Computed values

compound & space group & method & result \\
\hline
Zr3Ti2Rh3 & Immm & r²SCAN & Ti–Rh nearest-neighbor distance 2.76 Å; Zr–Rh nearest-neighbor distance 2.80 Å \\
HfFeIr4Zn2 & P4/mmm & r²SCAN & Fe–Ir nearest-neighbor distance 2.61 Å; Ir–Zn nearest-neighbor distance 2.61 Å; Hf–Ir nearest-neighbor distance 2.71 Å \\
Zr5InSb3 & P63/mcm & r²SCAN & Zr–In nearest-neighbor distance 2.89 Å; Zr–Sb nearest-neighbor distance 2.93 Å; dNN(Zr–Zr) 2.95 Å \\
Sc3Ni8Ag & R3m & r²SCAN & dNN(Ni–Ni) 2.38 Å; Sc–Ni nearest-neighbor distance 2.73 Å; Ni–Ag nearest-neighbor distance 2.80 Å \\
Ni2TaIn & Fm-3m & r²SCAN & Ni–In nearest-neighbor distance 2.65 Å; Ni–Ta nearest-neighbor distance 2.65 Å \\
CoO2 & Pnma & r2SCAN+U & Co–O nearest-neighbor distance 1.82 Å \\
La3AmZr4O14 & R-3m & r²SCAN & Zr–O nearest-neighbor distance 2.10 Å; Am–O nearest-neighbor distance 2.28 Å; La–O nearest-neighbor distance 2.35 Å \\
HfVCo & Amm2 & r²SCAN & V–Co nearest-neighbor distance 2.40 Å; dNN(V–V) 2.40 Å; Hf–Co nearest-neighbor distance 2.81 Å \\
HfCuAuAl & F-43m & r²SCAN & Cu–Al nearest-neighbor distance 2.77 Å; Hf–Au nearest-neighbor distance 2.77 Å; Hf–Cu nearest-neighbor distance 2.77 Å \\
Cu3Al2(SeO3)6 & P21/c & r²SCAN & Se–O nearest-neighbor distance 1.69 Å; Al–O nearest-neighbor distance 1.85 Å; Cu–O nearest-neighbor distance 1.93 Å \\
LaMn4Se8 & R-3m & r2SCAN+rVV10 & Mn–Se nearest-neighbor distance 2.53 Å; La–Se nearest-neighbor distance 2.96 Å \\
Na3CeTh2Te6 & C2/m & r2SCAN+rVV10 & Na–Te nearest-neighbor distance 3.17 Å; Th–Te nearest-neighbor distance 3.17 Å; Ce–Te nearest-neighbor distance 3.21 Å \\
RbInAs2O7 & P-1 & r²SCAN & As–O nearest-neighbor distance 1.66 Å; In–O nearest-neighbor distance 2.11 Å; Rb–O nearest-neighbor distance 2.81 Å \\
Ti2Cr3Si & R-3m & r²SCAN & dNN(Cr–Cr) 2.37 Å; Cr–Si nearest-neighbor distance 2.45 Å; Ti–Si nearest-neighbor distance 2.79 Å \\
Mg4NF5 & C2/m & r²SCAN & Mg–F nearest-neighbor distance 1.97 Å; Mg–N nearest-neighbor distance 2.08 Å \\
Y3RuGa3Ge2 & P-62m & r²SCAN & Ru–Ga nearest-neighbor distance 2.64 Å; Ga–Ge nearest-neighbor distance 2.77 Å; Y–Ru nearest-neighbor distance 2.88 Å \\
TlAgCoCl4 & I-4 & r2SCAN+U+rVV10 & Co–Cl nearest-neighbor distance 2.30 Å; Ag–Cl nearest-neighbor distance 2.57 Å; Tl–Cl nearest-neighbor distance 3.12 Å \\
BaMgAu & P-62m & r²SCAN & Mg–Au nearest-neighbor distance 2.87 Å; Ba–Au nearest-neighbor distance 3.34 Å \\
KFePd3O8 & Cm & r²SCAN & Fe–O nearest-neighbor distance 1.91 Å; Pd–O nearest-neighbor distance 1.96 Å; K–O nearest-neighbor distance 2.87 Å \\
Ge2As2O7 & P-1 & r²SCAN & Ge–O nearest-neighbor distance 1.74 Å; As–O nearest-neighbor distance 1.77 Å \\
Li2CuRhF8 & Cmmm & r2SCAN+U & Cu–F nearest-neighbor distance 1.85 Å; Rh–F nearest-neighbor distance 1.89 Å; Li–F nearest-neighbor distance 1.94 Å \\
Zr8Rh3Ag & P4/mmm & r²SCAN & Zr–Rh nearest-neighbor distance 2.85 Å; Zr–Ag nearest-neighbor distance 3.02 Å \\
C26H22O10 & P-1 & r2SCAN+rVV10 & H–O nearest-neighbor distance 1.01 Å; C–H nearest-neighbor distance 1.08 Å; C–O nearest-neighbor distance 1.22 Å; dNN(C–C) 1.39 Å \\
BaPt2As2 & I4/mmm & r²SCAN & Pt–As nearest-neighbor distance 2.54 Å; Ba–Pt nearest-neighbor distance 3.40 Å \\
Ce3Pu2TaN6 & C2/m & r²SCAN & Ta–N nearest-neighbor distance 2.19 Å; Pu–N nearest-neighbor distance 2.43 Å; Ce–N nearest-neighbor distance 2.45 Å \\
TaNi9Sn2 & P4/mmm & r²SCAN & dNN(Ni–Ni) 2.54 Å; Ta–Ni nearest-neighbor distance 2.54 Å; Ni–Sn nearest-neighbor distance 2.60 Å \\
Ba2ZnUSe5 & Cmc21 & r2SCAN+rVV10 & Zn–Se nearest-neighbor distance 2.37 Å; U–Se nearest-neighbor distance 2.76 Å; Ba–Se nearest-neighbor distance 3.18 Å \\
Zr3Co8Ga & R3m & r²SCAN & dNN(Co–Co) 2.41 Å; Zr–Co nearest-neighbor distance 2.75 Å; Co–Ga nearest-neighbor distance 2.76 Å \\
Er4O3Br4 & Pmm2 & r2SCAN+rVV10 & Er–O nearest-neighbor distance 2.15 Å; Er–Br nearest-neighbor distance 3.06 Å \\
Pd4Pt2Au3 & C2/m & r²SCAN & Pd–Au nearest-neighbor distance 2.79 Å; dNN(Pt–Pt) 2.79 Å; Pd–Pt nearest-neighbor distance 2.80 Å \\
Zr2Ir6B & P4/mmm & r²SCAN & Ir–B nearest-neighbor distance 2.04 Å; Zr–Ir nearest-neighbor distance 2.78 Å \\
Zr6TiPd & I4/mmm & r²SCAN & Zr–Pd nearest-neighbor distance 2.94 Å; Zr–Ti nearest-neighbor distance 2.94 Å; dNN(Zr–Zr) 3.08 Å \\